Computed values

At the harmonic transition-state theory on rev-vdW-DF2 level, the decomposition of surface-bound CHCHCHCC to surface-bound C2H2 and CHCC on silicon-terminated NbSi2(10-12) (remark: this method missed its lab check on barriers; the surface itself rearranges; the barrier may be far too high, as the path may not begin at the reactant's lowest pose) shows a log10(k_rev/s⁻¹) at 300 °C, per site at unit coverages of 0.9.
At the harmonic transition-state theory on rev-vdW-DF2 level, the reaction Ru(EtCp)(dmpd)* + O* → Ru(CH3C(CH)CHC(CH2)CH3)(EtCp)* + OH* on Ru(10-15) (dmpd: 2,4-dimethylpentadienyl) (remark: this method missed its lab check on barriers) shows a log10(k_rev/s⁻¹) at 300 °C, per site at unit coverages of 2.2.